Simulation summary

[r2SCAN+rVV10] C13H13NO (P-1): field gradient Vzz (O) = 14.9 ×10²¹ V/m², field gradient's asymmetry (O) = 0.87, quadrupole coupling size (O) = 9.20 MHz, highest NQR line (O) = 2.48 MHz, field gradient Vzz (N) = -8.48 ×10²¹ V/m², field gradient's asymmetry (N) = 0.27
[r²SCAN] Ag5SbO4 (C2/m): field gradient Vzz (Sb) = -23.1 ×10²¹ V/m², field gradient's asymmetry (Sb) = 0.50, quadrupole coupling size (Sb) = 304 MHz, highest NQR line (Sb) = 87.2 MHz
[r²SCAN] PbCuScS3 (Cmcm): field gradient Vzz (Pb) = 7.72 ×10²¹ V/m², field gradient's asymmetry (Pb) = 0.73, field gradient Vzz (Cu) = 1.14 ×10²¹ V/m², field gradient's asymmetry (Cu) = 0.88, quadrupole coupling size (Cu) = 6.06 MHz, highest NQR line (Cu) = 3.40 MHz
[r²SCAN] Co3Sb4Th3 (I-43d, No. 220): field gradient Vzz (Th) = 16.3 ×10²¹ V/m², field gradient's asymmetry (Th) = 0.00, quadrupole coupling size (Th) = 1228 MHz, highest NQR line (Th) = 368 MHz, field gradient Vzz (Co) = -1.51 ×10²¹ V/m², field gradient's asymmetry (Co) = 0.00
[r²SCAN] FeZr3 (C2/m, No. 12): field gradient Vzz (Fe) = 4.26 ×10²¹ V/m², field gradient's asymmetry (Fe) = 0.30
[r2SCAN+U] HgNiO6Pu (C2/c, No. 15): field gradient Vzz (Ni) = 1.49 ×10²¹ V/m², field gradient's asymmetry (Ni) = 0.79, quadrupole coupling size (Ni) = 5.84 MHz, highest NQR line (Ni) = 3.21 MHz
[r²SCAN] AlLa2N3 (C2/c, No. 15): field gradient Vzz (Al) = 0.83 ×10²¹ V/m², field gradient's asymmetry (Al) = 0.69, quadrupole coupling size (Al) = 2.95 MHz, highest NQR line (Al) = 0.821 MHz
[r2SCAN+rVV10] CsBiSeS (R3m): field gradient Vzz (Cs) = -14.5 ×10²¹ V/m², field gradient's asymmetry (Cs) = 0.00, quadrupole coupling size (Cs) = 1.20 MHz, highest NQR line (Cs) = 0.258 MHz, field gradient Vzz (Bi) = 1.64 ×10²¹ V/m², field gradient's asymmetry (Bi) = 0.00